Formula & Symmetry & Theory & Theoretical density [g/cm3] & Energy above the lowest-energy combination of other phases [meV atom⁻¹] & Cohesive energy [eV per atom] \\
\hline
La3MgAlS7 & P63 & DFT (r2SCAN) & 4.13 & -15 & 5.30 \\